- model SiOCH: methylated a-SiO2, 2.8 Si-CH3 nm⁻², 1.4 OH nm⁻², reaction O-H* + Ru(EtCp)2 → O-Ru(EtCp)* + EtCpH (Ru(EtCp)2 = bis(ethylcyclopentadienyl)ruthenium) at a full inhibitor layer of (tert-butyl)(dimethylamino)dimethylsilane (bound by SiMe2(tBu)(NMe2) + H* → SiC6H15* + C2H7N; 0.7 per nm²), 1.45 nm² supercell: ωB97M-V//r²SCAN+rVV10 (remark: not checked against measurements; one patch of a glass that a learned potential made; the slab may have a lower form) energy of the transition state with respect to the separated reactants 1.98 eV, transition-state energy relative to the adsorbed state 2.91 eV, inhibitor-induced shift in transition-state energy (inhibited minus uninhibited surface, each at its best site) 0.53 eV, reaction energy to the adsorbed products, relative to the separated reactants 1.12 eV, reaction energy between isolated reactants and isolated products 2.47 eV